substitutional Si on the W site next to S vacancy in freestanding 2H-WS2 monolayer
functional: rev-vdW-DF2
most stable charge state for EF at midgap: 0.00 e